## quartz (silicon dioxide) [P3_221], Mg-Cu pair (Mg_Si–Cu_i)
HSE results
remark: the host may rearrange around Mg_Si–Cu_i(-3); Mg_Si–Cu_i(-3) may not be converged; Mg_Si–Cu_i can rearrange into a lower defect
transition level above valence band (-1/-3): 7.55 eV
transition level below conduction band (-1/-3): 0.24 eV

## cinnabar-type mercuric telluride, Ag on the Hg site (Ag_Hg)
r²SCAN+rVV10 with HSE06 band edges results
transition level above valence band (0/-1): 0.01 eV
transition level below conduction band (0/-1): 0.95 eV

## sodium hydrogen phosphoramidate [P6_3], vacancy on the H sublattice (V_H)
r²SCAN with HSE06 band edges results
transition level above valence band (+1/0): 1.28 eV
transition level below conduction band (+1/0): 5.79 eV
transition level above valence band (0/-1): 2.32 eV
transition level below conduction band (0/-1): 4.75 eV

## Ba(OH)Br [Pnma], N on O's site
HSE results
transition level above valence band (+2/+1): 1.44 eV
transition level below conduction band (+2/+1): 4.31 eV
transition level above valence band (+1/0): 2.62 eV
transition level below conduction band (+1/0): 3.12 eV
transition level above valence band (0/-1): 3.25 eV
transition level below conduction band (0/-1): 2.50 eV

## zincite (zinc(II) oxide), N-vacancy pair (N_O–V_Zn)
r²SCAN results
remark: N_O–v_Zn can rearrange into a lower defect
transition level above valence band (+1/-2): 0.80 eV

## PbTeO3 [P41], Ho on Pb's site
r²SCAN with HSE06 band edges results
remark: 4f levels left out
transition level above valence band (+1/0): 3.21 eV
transition level below conduction band (+1/0): 0.61 eV
transition level above valence band (0/-1): 3.31 eV
transition level below conduction band (0/-1): 0.51 eV

## β-gallia [C2/m], Mg-Zn pair (Mg_Ga–Zn_Ga)
PBE0 results
transition level above valence band (0/-1): 1.37 eV
transition level above valence band (-1/-2): 1.98 eV

## La3YO6 [R-3], O vacancy, site 18f at 0.03 0.21 0.41
DD-RSH-CAM results
remark: further charges may be stable
transition level above valence band (+2/+1): 3.83 eV
transition level below conduction band (+2/+1): 2.87 eV
transition level above valence band (+1/0): 5.04 eV
transition level below conduction band (+1/0): 1.66 eV

## caesium hexafluoroantimonate [R-3], F self-interstitial (F_i)
r²SCAN with HSE06 band edges results
transition level above valence band (+1/0): 1.44 eV
transition level below conduction band (+1/0): 6.41 eV
transition level above valence band (0/-1): 3.50 eV
transition level below conduction band (0/-1): 4.36 eV

## wurtz-stannite Cu2HgSiSe4, La on the Hg site (La_Hg)
DD-RSH-CAM results
transition level above valence band (+1/0): 1.45 eV
transition level below conduction band (+1/0): 0.00 eV

## Ba2ZnBi2 [Ibam], vacancy on the Ba sublattice (V_Ba)
HSE results
transition level above valence band (0/-1): 0.01 eV
transition level below conduction band (0/-1): 0.54 eV
transition level above valence band (-1/-2): 0.04 eV
transition level below conduction band (-1/-2): 0.51 eV

## chalcopyrite magnesium silicon diphosphide, O on the P site (O_P)
r²SCAN with HSE06 band edges results
transition level above valence band (+1/0): 0.97 eV
transition level below conduction band (+1/0): 1.03 eV
transition level above valence band (0/-1): 1.67 eV
transition level below conduction band (0/-1): 0.33 eV

## 4H-carborundum, Ge-F pair (Ge_Si–F_i)
HSE results
transition level above valence band (+1/-1): 0.87 eV
transition level below conduction band (+1/-1): 2.27 eV

## Ca2BiF [P2_1/c], O on the F site (O_F)
HSE results
remark: further charges may be stable
transition level above valence band (0/-1): 0.02 eV
transition level below conduction band (0/-1): 1.54 eV

## Ba3In4O9 [R32], vacancy on the O sublattice (V_O)
HSE results
remark: further charges may be stable; The perfect crystal gains by a distortion that a defect or a carrier set off in another calculation, so it is probably unstable at 0 K, and these numbers are for the undistorted form
transition level above valence band (+2/+1): 2.66 eV
transition level below conduction band (+2/+1): 0.42 eV
transition level above valence band (+1/0): 2.68 eV
transition level below conduction band (+1/0): 0.40 eV

## monoclinic germanium monophosphide, vacancy on the P sublattice (V_P), crystallographic site 4i, (x, y, z) = (0.34, 0, 0.95)
r²SCAN+rVV10 with HSE06 band edges results
remark: further charges may be stable
transition level above valence band (0/-1): 0.28 eV
transition level below conduction band (0/-1): 0.83 eV
transition level above valence band (-1/-2): 0.90 eV
transition level below conduction band (-1/-2): 0.22 eV

## MoTeO6 [R-3], vacancy on the Te sublattice (V_Te)
HSE results
remark: further charges may be stable
transition level above valence band (+2/0): 0.40 eV
transition level below conduction band (+2/0): 2.47 eV
transition level above valence band (0/-2): 1.22 eV
transition level below conduction band (0/-2): 1.65 eV
transition level above valence band (-2/-6): 1.94 eV
transition level below conduction band (-2/-6): 0.94 eV

## cubic double perovskite Ba2ScTaO6, W on the Ta site (W_Ta)
HSE results
transition level above valence band (+1/0): 3.58 eV
transition level below conduction band (+1/0): 1.08 eV
transition level above valence band (0/-1): 4.01 eV
transition level below conduction band (0/-1): 0.65 eV
transition level above valence band (-1/-2): 4.39 eV
transition level below conduction band (-1/-2): 0.26 eV

## La3SbS6 [Cmc2_1], Sb antisite on the La site (Sb_La), 8b (0.19, 0.4, 0.08)
r²SCAN+rVV10 with HSE06 band edges results
remark: further charges may be stable
transition level above valence band (+2/+1): 0.23 eV
transition level below conduction band (+2/+1): 1.75 eV
transition level above valence band (+1/0): 0.29 eV
transition level below conduction band (+1/0): 1.70 eV

## brookite titania, O self-interstitial (O_i)
DD-RSH-CAM results
transition level above valence band (+3/+2): 1.10 eV
transition level below conduction band (+3/+2): 3.58 eV
transition level above valence band (+2/0): 1.72 eV
transition level below conduction band (+2/0): 2.96 eV
transition level above valence band (0/-2): 3.35 eV
transition level below conduction band (0/-2): 1.34 eV

## ilmenite-type LN, N on the O site (N_O)
r²SCAN with HSE06 band edges results
remark: further charges may be stable
transition level above valence band (+3/-1): 2.37 eV
transition level below conduction band (+3/-1): 3.13 eV

## SrZn2O3 [Immm], Al on Zn's site
r²SCAN with HSE06 band edges results
transition level above valence band (+1/0): 2.97 eV
transition level below conduction band (+1/0): 0.01 eV

## inverse spinel dizinc stannate [Imma], Zn antisite on the Sn site (Zn_Sn)
HSE results
transition level above valence band (+1/0): 0.05 eV
transition level below conduction band (+1/0): 2.76 eV
transition level above valence band (0/-1): 0.34 eV
transition level below conduction band (0/-1): 2.48 eV
transition level above valence band (-1/-2): 1.12 eV
transition level below conduction band (-1/-2): 1.70 eV

## akimotoite (magnesium metasilicate) [R-3], vacancy on the O sublattice (V_O)
r²SCAN with HSE06 band edges results
transition level above valence band (+2/+1): 3.88 eV
transition level below conduction band (+2/+1): 4.25 eV
transition level above valence band (+1/0): 4.21 eV
transition level below conduction band (+1/0): 3.92 eV
transition level above valence band (0/-1): 7.57 eV
transition level below conduction band (0/-1): 0.57 eV

## MgTi2O2(PO4)2 [P2_1/c], vacancy on the O sublattice (V_O), Wyckoff position 4e at (0.23, 0.16, 1.0)
r²SCAN with HSE06 band edges results
remark: further charges may be stable
transition level above valence band (+2/+1): 3.59 eV
transition level below conduction band (+2/+1): 1.48 eV

## sulvanite-type copper tantalum sulfide [P-43m], Ta antisite on the Cu site (Ta_Cu)
DD-RSH-CAM results
transition level above valence band (+2/+1): 0.37 eV
transition level below conduction band (+2/+1): 3.23 eV
transition level above valence band (+1/0): 1.62 eV
transition level below conduction band (+1/0): 1.98 eV
transition level above valence band (0/-1): 3.07 eV
transition level below conduction band (0/-1): 0.53 eV

## quartz-type germanium oxide, P-vacancy pair (P_Ge–V_Ge)
r²SCAN results
remark: P_Ge–v_Ge(-3) may not be converged; P_Ge–v_Ge can rearrange into a lower defect
transition level above valence band (-1/-3): 3.24 eV

## monoclinic Na4MgTeO6 [C2, no. 5], Ho dopant on a Na site, 2b position, fractional coordinates 0, 0.16, 0.5
DD-RSH-CAM results
remark: further charges may be stable; 4f levels left out
transition level above valence band (+2/0): 5.44 eV
transition level below conduction band (+2/0): 1.54 eV

## hafnium disulphide [R-3m], vacancy on the S sublattice (V_S)
HSE results
remark: further charges may be stable
transition level above valence band (+2/+1): 1.70 eV
transition level below conduction band (+2/+1): 0.08 eV
transition level above valence band (+1/0): 1.76 eV
transition level below conduction band (+1/0): 0.02 eV

## Ba2BiInS5 [Cmc2_1], vacancy on the S sublattice (V_S), Wyck. 4a, frac. coords. 0 0.5 0.91
r²SCAN+rVV10 with HSE06 band edges results
remark: further charges may be stable
transition level above valence band (+2/0): 1.03 eV
transition level below conduction band (+2/0): 1.24 eV

## wurtzite-derived Mg2SbN3 [Cmc21], Sb on Mg's site
HSE results
remark: further charges may be stable
transition level above valence band (+3/+2): 1.49 eV
transition level below conduction band (+3/+2): 1.21 eV
transition level above valence band (+2/+1): 1.53 eV
transition level below conduction band (+2/+1): 1.17 eV
transition level above valence band (+1/0): 2.66 eV
transition level below conduction band (+1/0): 0.04 eV

## lutetium orthoniobate [P2/c], Mg on the Lu site (Mg_Lu)
HSE results
transition level above valence band (+3/-1): 0.80 eV
transition level below conduction band (+3/-1): 4.18 eV